When one impact of a neutral 25 eV Ar atom on (100) surface of silicon, initially bare with p(2×2) buckled dimers, after addition of 13.5 fluorine atoms per square nanometer (incident along the normal, aimed at a point 0.1 Å from the middle of the widest gap between the top atoms, on a line that passes 1.44 Å from F 0.5 Å below the top and 0.89 Å from Si 3.5 Å below the top, slab at 0 K) is calculated with r2SCAN (remark: not checked against measurements; a longer run might end differently; one trajectory, not a mean), the lasting energy change (of the relaxed slab and whatever left it, at rest, over the untouched slab and the free projectile) is 2.16 eV.